Calculated properties

an isolated Pt⁰–Pt⁰ atom pair (lowest-lying state found, central collision (b = 0), energy in the centre-of-mass frame) was studied in scalar-relativistic r²SCAN (remark: not checked against measurements), where its r_min at 300 eV equals 1.018 Å, its r_min at 1000 eV equals 0.783 Å and its r_min at 3000 eV equals 0.591 Å. an isolated pair of neutral Rb and Au atoms (lowest electronic state found, head-on collision, by centre-of-mass energy) was studied in scalar-relativistic PBE0 (remark: not checked against measurements), where its r_min at 1 eV equals 2.073 Å, its r_min at 3 eV equals 1.949 Å, its r_min at 10 eV equals 1.725 Å, its r_min at 30 eV equals 1.479 Å, its r_min at 100 eV equals 1.199 Å and its r_min at 300 eV equals 0.958 Å. Within scalar-relativistic LDA, an isolated pair of neutral Mg atoms (lowest electronic state found, head-on collision, by centre-of-mass energy) (remark: not checked against measurements) is found to have a r_min at 1000 eV of 0.3452 Å and a r_min at 3000 eV of 0.2112 Å. an isolated pair of neutral C and Lu atoms (lowest electronic state found, head-on collision, by centre-of-mass energy) was studied in scalar-relativistic r²SCAN (remark: not checked against measurements), where its r_min at 1000 eV equals 0.4332 Å and its r_min at 3000 eV equals 0.2875 Å. Within scalar-relativistic r²SCAN, a pair of neutral Sc and Zr atoms in vacuum (lowest-lying state found, central collision (b = 0), energy in the centre-of-mass frame) (remark: not checked against measurements) is found to have a r_min at 1000 eV of 0.569 Å and a r_min at 3000 eV of 0.390 Å. Within scalar-relativistic CCSD(T), a pair of neutral He and Br atoms in vacuum (lowest-lying state found, central collision (b = 0), energy in the centre-of-mass frame) (remark: not checked against measurements) is found to have a r_min at 1 eV of 1.834 Å, a r_min at 3 eV of 1.512 Å, a r_min at 10 eV of 1.155 Å, a r_min at 30 eV of 0.858 Å, a r_min at 100 eV of 0.608 Å and a r_min at 300 eV of 0.4056 Å. a pair of neutral Cr and Zr atoms in vacuum (lowest-lying state found, central collision (b = 0), energy in the centre-of-mass frame) was studied in scalar-relativistic Hartree-Fock (remark: not checked against measurements), where its r_min at 3000 eV equals 0.4019 Å. Within scalar-relativistic LDA, a pair of neutral Be and Ta atoms in vacuum (lowest-lying state found, central collision (b = 0), energy in the centre-of-mass frame) (remark: not checked against measurements) is found to have a r_min at 300 eV of 0.575 Å, a r_min at 1000 eV of 0.3841 Å and a r_min at 3000 eV of 0.246 Å. Within scalar-relativistic CCSD(T), a pair of neutral P and Hg atoms in vacuum (lowest-lying state found, central collision (b = 0), energy in the centre-of-mass frame) (remark: not checked against measurements) is found to have a r_min at 1 eV of 2.172 Å, a r_min at 3 eV of 1.882 Å, a r_min at 10 eV of 1.610 Å, a r_min at 30 eV of 1.352 Å, a r_min at 100 eV of 1.072 Å and a r_min at 300 eV of 0.837 Å. Within scalar-relativistic r²SCAN, an isolated S⁰–S⁰ atom pair (lowest-lying state found, central collision (b = 0), energy in the centre-of-mass frame) (remark: not checked against measurements) is found to have a r_min at 1000 eV of 0.4286 Å and a r_min at 3000 eV of 0.2636 Å. Within scalar-relativistic CCSD(T), an isolated pair of neutral S and Mo atoms (lowest electronic state found, head-on collision, by centre-of-mass energy) (remark: not checked against measurements; less sure, as one determinant describes the pair poorly) is found to have a r_min at 1 eV of 1.665 Å and a r_min at 3 eV of 1.604 Å. an isolated pair of neutral B and Ne atoms (lowest electronic state found, head-on collision, by centre-of-mass energy) was studied in scalar-relativistic Hartree-Fock (remark: not checked against measurements), where its r_min at 1 eV equals 1.844 Å, its r_min at 3 eV equals 1.395 Å, its r_min at 10 eV equals 1.016 Å, its r_min at 30 eV equals 0.790 Å, its r_min at 100 eV equals 0.578 Å and its r_min at 300 eV equals 0.4017 Å. Within scalar-relativistic CCSD(T), an isolated pair of neutral Co and Bi atoms (lowest electronic state found, head-on collision, by centre-of-mass energy) (remark: not checked against measurements; lacks spin-orbit coupling, which matters here; less sure, as one determinant describes the pair poorly) is found to have a r_min at 1 eV of 1.984 Å, a r_min at 3 eV of 1.865 Å, a r_min at 10 eV of 1.656 Å and a r_min at 100 eV of 1.152 Å. Within scalar-relativistic Hartree-Fock, a pair of neutral F and Os atoms in vacuum (lowest-lying state found, central collision (b = 0), energy in the centre-of-mass frame) (remark: not checked against measurements; lacks spin-orbit coupling, which matters here) is found to have a r_min at 1 eV of 1.519 Å, a r_min at 3 eV of 1.453 Å, a r_min at 10 eV of 1.320 Å, a r_min at 30 eV of 1.138 Å and a r_min at 100 eV of 0.902 Å. Within scalar-relativistic MP2, a pair of neutral Zr and I atoms in vacuum (lowest-lying state found, central collision (b = 0), energy in the centre-of-mass frame) (remark: not checked against measurements) is found to have a r_min at 10 eV of 1.795 Å, a r_min at 30 eV of 1.566 Å, a r_min at 300 eV of 0.967 Å, a r_min at 1000 eV of 0.706 Å and a r_min at 3000 eV of 0.502 Å. Within scalar-relativistic Hartree-Fock, an isolated pair of neutral F and Br atoms (lowest electronic state found, head-on collision, by centre-of-mass energy) (remark: not checked against measurements) is found to have a r_min at 1 eV of 1.478 Å, a r_min at 3 eV of 1.384 Å, a r_min at 10 eV of 1.232 Å, a r_min at 30 eV of 1.059 Å, a r_min at 100 eV of 0.849 Å and a r_min at 300 eV of 0.646 Å.